1. pre-perovskite TiPbO3, substitutional Tl on the Pb site: DFT-r2SCAN width of the defect's emission band at half its height, at 300 K 0.68 eV, defect's Huang-Rhys factor 23.2
2. ordered Hf0.5Zr0.5O in P-6: DFT-r2SCAN density 9.87 g/cm³, energy above competing phases 29 meV/atom, cohesive energy 7.29 eV/atom, states at Fermi level 0.02 per eV per atom
3. CH3-terminated Si(111) at a strain of +3%: LDA (remark: counted from the hydrogen-terminated face) added surface stress 0.289 N/m
4. PdReZr2 in Fm-3m, (211) surface plane: r²SCAN+rVV10 surface energy 2.51 J/m2